DFT results

monoclinic ZrO₂, space group P21/c, with Ge substituted on 6.25% of the cation sublattice (clamped to the polar phase's (111) plane at 0% biaxial strain, in its own lowest orientation, one quasi-random Zr30Ge2O64 cell) was studied in HSE06 on r²SCAN+rVV10 geometries (remark: not checked against measurements; the monoclinic phase is strongly distorted), where its relative energy with respect to the ferroelectric Pca2_1 film equals -3.1 meV per formula unit. Sc-doped m-Hf₀.₅Zr₀.₅O₂ (P21/c), 6.25 cat% Sc, with 1.56% compensating O vacancies (clamped to the polar phase's (001) plane at +3% biaxial strain, in its own lowest orientation, one quasi-random Hf15Zr15Sc2O63 cell) was studied in PBEsol (remark: not checked against measurements), where its relative energy with respect to the ferroelectric Pca2_1 film equals -118.2 meV per formula unit. Within LDA, non-polar orthorhombic (Pbcn) HfO2 (clamped to the polar phase's (001) plane at -3% biaxial strain, in its own lowest orientation) (remark: not checked against measurements) is found to have a relative energy with respect to the ferroelectric Pca2_1 film of 53.5 meV per formula unit. Within LDA, Ca-doped m-HfO₂ (P21/c), 3.12 cat% Ca, with 1.56% compensating O vacancies (clamped to the polar phase's (001) plane at 0% biaxial strain, in its own lowest orientation, one quasi-random Hf31CaO63 cell) (remark: not checked against measurements) is found to have a relative energy with respect to the ferroelectric Pca2_1 film of -37.3 meV per formula unit. Al-doped m-HfO₂ (P21/c), 6.25 cat% Al, with 1.56% compensating O vacancies (clamped to the polar phase's (001) plane at -3% biaxial strain, in its own lowest orientation, one quasi-random Hf30Al2O63 cell) was studied in LDA (remark: not checked against measurements), where its relative energy with respect to the ferroelectric Pca2_1 film equals -38.3 meV per formula unit. Hf₀.₅Zr₀.₅O₂ in the tetragonal P42/nmc structure with Gd replacing 6.25% of the cations, charge-balanced by vacancies on 1.56% of the O sites (clamped to the polar phase's (111) plane at 0% biaxial strain, in its own lowest orientation, one quasi-random Hf15Zr15Gd2O63 cell) was studied in PBEsol (remark: the same calculation in r2SCAN+rVV10 missed its lab check; the tetragonal cell is distorted, and is tetragonal only on average), where its relative energy with respect to the ferroelectric Pca2_1 film equals 15.2 meV per formula unit. Within r²SCAN+rVV10, polar orthorhombic (Pca21) Hf₀.₅Zr₀.₅O₂ with Ti on 6.25% of the cation sites (clamped to the polar phase's (001) plane at -1% biaxial strain, in its own lowest orientation, one quasi-random Hf15Zr15Ti2O64 cell) (remark: not checked against measurements) is found to have a relative energy with respect to the ferroelectric Pca2_1 film of 0.0 meV per formula unit. antipolar orthorhombic Pbca Hf₀.₅Zr₀.₅O₂ with a germanium cation fraction of 6.25% (clamped to the polar phase's (001) plane at +1% biaxial strain, in its own lowest orientation, one quasi-random Hf15Zr15Ge2O64 cell) was studied in LDA (remark: not checked against measurements), where its relative energy with respect to the ferroelectric Pca2_1 film equals 10.7 meV per formula unit. Within HSE06 on r²SCAN+rVV10 geometries, Y-doped m-Hf₀.₅Zr₀.₅O₂ (P21/c), 6.25 cat% Y, with 1.56% compensating O vacancies (clamped to the polar phase's (001) plane at -2% biaxial strain, in its own lowest orientation, one quasi-random Hf15Zr15Y2O63 cell) (remark: not checked against measurements) is found to have a relative energy with respect to the ferroelectric Pca2_1 film of -36.9 meV per formula unit. Within PBEsol, barium-doped HfO₂, antipolar orthorhombic phase (Pbca), 3.12% of cation sites doped, 1.56% of oxygen sites vacant as compensation (clamped to the polar phase's (111) plane at +1% biaxial strain, in its own lowest orientation, one quasi-random Hf31BaO63 cell) (remark: not checked against measurements) is found to have a relative energy with respect to the ferroelectric Pca2_1 film of -11.4 meV per formula unit. Within LDA, tetragonal (P42/nmc) HfO2 with Si on 6.25% of the cation sites (clamped to the polar phase's (001) plane at -1% biaxial strain, in its own lowest orientation, one quasi-random Hf30Si2O64 cell) (remark: the same calculation in r2SCAN+rVV10 missed its lab check; the tetragonal cell is distorted, and is tetragonal only on average) is found to have a relative energy with respect to the ferroelectric Pca2_1 film of -7.4 meV per formula unit. polar orthorhombic (Pca21) ZrO2 (clamped to the polar phase's (001) plane at +3% biaxial strain, in its own lowest orientation) was studied in r²SCAN+rVV10 (remark: not checked against measurements), where its relative energy with respect to the ferroelectric Pca2_1 film equals -19.7 meV per formula unit. Al-doped m-ZrO₂ (P21/c), 6.25 cat% Al, with 1.56% compensating O vacancies (clamped to the polar phase's (111) plane at +2% biaxial strain, in its own lowest orientation, one quasi-random Zr30Al2O63 cell) was studied in HSE06 on r²SCAN+rVV10 geometries (remark: not checked against measurements; the polar phase is strongly distorted), where its relative energy with respect to the ferroelectric Pca2_1 film equals 10.1 meV per formula unit. cerium-doped tetragonal-phase HfO₂ (P42/nmc), doping level 6.25% of cation sites (clamped to the polar phase's (001) plane at -3% biaxial strain, in its own lowest orientation, one quasi-random Hf30Ce2O64 cell) was studied in r2SCAN (remark: the same calculation in r2SCAN+rVV10 missed its lab check), where its relative energy with respect to the ferroelectric Pca2_1 film equals 34.5 meV per formula unit. Within r2SCAN, Hf₀.₅Zr₀.₅O₂ in the tetragonal P42/nmc phase (clamped to the polar phase's (001) plane at +1% biaxial strain, in its own lowest orientation, one quasi-random Hf16Zr16O64 cell) (remark: the same calculation in r2SCAN+rVV10 missed its lab check) is found to have a relative energy with respect to the ferroelectric Pca2_1 film of 60.7 meV per formula unit. cerium-doped tetragonal-phase ZrO₂ (P42/nmc), doping level 6.25% of cation sites (clamped to the polar phase's (111) plane at +2% biaxial strain, in its own lowest orientation, one quasi-random Zr30Ce2O64 cell) was studied in r²SCAN+rVV10 (remark: this method missed its lab check; the tetragonal cell is distorted, and is tetragonal only on average), where its relative energy with respect to the ferroelectric Pca2_1 film equals 9.9 meV per formula unit.